FrAg4Cl7 in Immm | r2SCAN+rVV10 | net spin moment (with spin-orbit coupling) 0.87 μB per formula unit
orthorhombic Ag1 Ru5 Sc6 in Immm, no. 71 | DFT-r2SCAN | elastic constant (C11) 214 GPa | elastic constant (C12) 87.7 GPa | elastic constant (C13) 118 GPa | elastic constant (C22) 231 GPa | elastic constant (C23) 92.8 GPa | elastic constant (C33) 216 GPa